When TiNb4C4 in I4/m is calculated with TPSS, the density of states within about 0.2 eV of the Fermi energy is 0.470 states/eV per atom.
We ran r²SCAN on Fe2CoGe in No. 216 (+2% [001] uniaxial strain, lateral dimensions fixed) and found that its density of states within about 0.2 eV of the Fermi energy is 0.703 states/eV per atom, its ⟨v_F⟩ is 3.573 10⁵ m/s, its spin polarization near the Fermi level is -42.66 %, its maximum local spin moment is 2.829 μ_B and its uniaxial stress (tension positive) is 4.280 GPa.
When CoAu5 in Cmmm (on the lattice of CoPt5) is calculated with LAK, the density of states within about 0.2 eV of the Fermi energy is 0.301 states/eV per atom, the spin polarization near the Fermi level is -19.74 % and the maximum local spin moment is 1.941 μ_B.
When Mn4NiC2As in No. 187 ((11-20) plane strained biaxially by +1.6%) is calculated with DFT-LDA, the density of states within about 0.2 eV of the Fermi energy is 0.855 states/eV per atom, the spin polarization near the Fermi level is -0.15 % and the maximum local spin moment is 1.893 μ_B.
We ran r²SCAN on Cr5Ni in No. 65 (remark: doubtful) and found that its density of states within about 0.2 eV of the Fermi energy is 0.459 states/eV per atom, its spin polarization near the Fermi level is 42.17 % and its maximum local spin moment is 2.451 μ_B.
When Fe4Ni3Pt2 in No. 44 is calculated with r²SCAN, the density of states within about 0.2 eV of the Fermi energy is 0.731 states/eV per atom, the spin polarization near the Fermi level is -62.55 % and the maximum local spin moment is 3.199 μ_B.
We ran TPSS on GaBSbAs in No. 25 and found that its density of states within about 0.2 eV of the Fermi energy is 0.049 states/eV per atom.
We ran DFT-LDA on famatinite-type Cu3SbSe4 ((110) plane strained biaxially by -1.5%) and found that its density of states within about 0.2 eV of the Fermi energy is 0.303 states/eV per atom.
When SrGe2P2 in No. 166 is calculated with rev-vdW-DF2, the density of states within about 0.2 eV of the Fermi energy is 0.050 states/eV per atom.
We ran GGA-PBEsol on Be2SnPbBi4 in No. 82 (in the unit cell of Be2SnPbSb4) and found that its density of states within about 0.2 eV of the Fermi energy is 0.138 states/eV per atom.
We ran mBEEF on iridium oxide in No. 136 and found that its density of states within about 0.2 eV of the Fermi energy is 0.476 states/eV per atom.
When Hf3NiO in No. 63 is calculated with GGA-PBEsol, the density of states within about 0.2 eV of the Fermi energy is 0.652 states/eV per atom.